First-principles data

Hf₅TiN₅ [C2/m], neutral V_{N} (site 3 of 3), 33-atom supercell, elemental reference states / r2SCAN meta-GGA (remark: doubtful) / formation energy: 3.88 eV
SrAu2Sn2 [P21/m], (100) surface, 9.5 Å film / r2SCAN+SOC / work function: 3.95 eV